Calculated properties

[r2SCAN+U] MnSnO4 (space group Cmmm), at 300 K: phonon frequency below which 50% of the heat is carried = 112 1/cm, phonon frequency below which 90% of the heat is carried = 276 1/cm
[r2SCAN+U] MgMn(CO₃)₂ (space group R3̄, rhombohedral), at 300 K: phonon frequency below which 50% of the heat is carried = 106 1/cm, phonon frequency below which 90% of the heat is carried = 244 1/cm
[r2SCAN+rVV10] Mn₂SnSe₄ (space group Pnma, orthorhombic), at 300 K: phonon frequency below which 50% of the heat is carried = 32 1/cm, phonon frequency below which 90% of the heat is carried = 76 1/cm
[r2SCAN+rVV10] rock-salt CaTe (space group Fm3̄m, cubic), at 600 K: phonon frequency below which 50% of the heat is carried = 51 1/cm, phonon frequency below which 90% of the heat is carried = 91 1/cm
[DFT-r2SCAN] NaCdPO₄ (space group Pnma, orthorhombic), at 600 K: phonon frequency below which 50% of the heat is carried = 54 1/cm, phonon frequency below which 90% of the heat is carried = 203 1/cm
[DFT-r2SCAN] YVS₃ (space group Pnma, orthorhombic), at 600 K: phonon frequency below which 50% of the heat is carried = 55 1/cm, phonon frequency below which 90% of the heat is carried = 187 1/cm
[r2SCAN+U] CaLaCoNbO₆ (space group Pc, monoclinic), at 600 K: phonon frequency below which 50% of the heat is carried = 53 1/cm, phonon frequency below which 90% of the heat is carried = 218 1/cm
[DFT-r2SCAN] BaAl₂SiS₆ (space group P1, triclinic), at 600 K: phonon frequency below which 50% of the heat is carried = 42 1/cm, phonon frequency below which 90% of the heat is carried = 253 1/cm
[DFT-r2SCAN] Cs₃GdSb₂O₆ (space group P3̄m1, trigonal), at 300 K: phonon frequency below which 50% of the heat is carried = 35 1/cm, phonon frequency below which 90% of the heat is carried = 100 1/cm
[r2SCAN+U+rVV10] scacchite (MnCl2) (space group R-3m), at 300 K: phonon frequency below which 50% of the heat is carried = 57 1/cm, phonon frequency below which 90% of the heat is carried = 138 1/cm
[r2SCAN+U] Ca₅VO₆ (space group C2/m, monoclinic), at 600 K: phonon frequency below which 50% of the heat is carried = 93 1/cm, phonon frequency below which 90% of the heat is carried = 239 1/cm
[DFT-r2SCAN] BaMnPtO₆ (space group P312, trigonal), at 300 K: phonon frequency below which 50% of the heat is carried = 60 1/cm, phonon frequency below which 90% of the heat is carried = 183 1/cm
[DFT-r2SCAN] SrCa4(PO4)3F (space group P63), at 600 K: phonon frequency below which 50% of the heat is carried = 66 1/cm, phonon frequency below which 90% of the heat is carried = 323 1/cm
[DFT-r2SCAN] SrAgP (space group P6₃/mmc, hexagonal), at 600 K: phonon frequency below which 50% of the heat is carried = 66 1/cm, phonon frequency below which 90% of the heat is carried = 135 1/cm
[DFT-r2SCAN] TlPt2S3 (space group P-3m1), at 600 K: phonon frequency below which 50% of the heat is carried = 51 1/cm, phonon frequency below which 90% of the heat is carried = 167 1/cm
[DFT-r2SCAN] wurtzite BeSe (space group P6₃mc, hexagonal), at 600 K: phonon frequency below which 50% of the heat is carried = 124 1/cm, phonon frequency below which 90% of the heat is carried = 174 1/cm
[DFT-r2SCAN] perovskite CaSnO₃, at 300 K: phonon frequency below which 50% of the heat is carried = 77 1/cm, phonon frequency below which 90% of the heat is carried = 270 1/cm
[r2SCAN+U] NaMnSi₂O₆ pyroxene, at 600 K: phonon frequency below which 50% of the heat is carried = 89 1/cm, phonon frequency below which 90% of the heat is carried = 409 1/cm
[DFT-r2SCAN] Nb5Si3 (space group I4/mcm), at 300 K: phonon frequency below which 50% of the heat is carried = 93 1/cm, phonon frequency below which 90% of the heat is carried = 148 1/cm
[DFT-r2SCAN] Sr₅Ge₂N₆ (space group C2/c, monoclinic), at 300 K: phonon frequency below which 50% of the heat is carried = 97 1/cm, phonon frequency below which 90% of the heat is carried = 407 1/cm
[DFT-r2SCAN] SrZrTeO₆ (space group P312, trigonal), at 600 K: phonon frequency below which 50% of the heat is carried = 65 1/cm, phonon frequency below which 90% of the heat is carried = 213 1/cm
[DFT-r2SCAN] AgPdRhO₄ (space group Imma, orthorhombic), at 600 K: phonon frequency below which 50% of the heat is carried = 131 1/cm, phonon frequency below which 90% of the heat is carried = 312 1/cm
[r2SCAN+rVV10] ZnSiP (space group Cm, monoclinic), at 300 K: phonon frequency below which 50% of the heat is carried = 109 1/cm, phonon frequency below which 90% of the heat is carried = 206 1/cm
[r2SCAN+rVV10] Rb2S3 (space group Cmc21), at 300 K: phonon frequency below which 50% of the heat is carried = 31 1/cm, phonon frequency below which 90% of the heat is carried = 68 1/cm
[DFT-r2SCAN] CsCl-type RhIn (space group Pm3̄m, cubic), at 300 K: phonon frequency below which 50% of the heat is carried = 100 1/cm, phonon frequency below which 90% of the heat is carried = 156 1/cm
[r2SCAN+rVV10] YBiOS₂ (space group P4/nmm, tetragonal), at 300 K: phonon frequency below which 50% of the heat is carried = 77 1/cm, phonon frequency below which 90% of the heat is carried = 393 1/cm
[r2SCAN+rVV10] Mn2HfSe6 (space group C2/m), at 600 K: phonon frequency below which 50% of the heat is carried = 41 1/cm, phonon frequency below which 90% of the heat is carried = 99 1/cm
[DFT-r2SCAN] IrSn2 (space group Fm-3m), at 300 K: phonon frequency below which 50% of the heat is carried = 65 1/cm, phonon frequency below which 90% of the heat is carried = 136 1/cm
[DFT-r2SCAN] GdY₃V₄O₁₆ (space group C222, orthorhombic), at 300 K: phonon frequency below which 50% of the heat is carried = 69 1/cm, phonon frequency below which 90% of the heat is carried = 196 1/cm
[DFT-r2SCAN] Ce₃ZnAlS₇ (space group P6₃, hexagonal), at 600 K: phonon frequency below which 50% of the heat is carried = 36 1/cm, phonon frequency below which 90% of the heat is carried = 97 1/cm
[r2SCAN+rVV10] HgZn₂Se₃ (space group Cc, monoclinic), at 300 K: phonon frequency below which 50% of the heat is carried = 24 1/cm, phonon frequency below which 90% of the heat is carried = 100 1/cm
[DFT-r2SCAN] Ga₂(SeO₄)₃ (space group R3̄, rhombohedral), at 300 K: phonon frequency below which 50% of the heat is carried = 45 1/cm, phonon frequency below which 90% of the heat is carried = 174 1/cm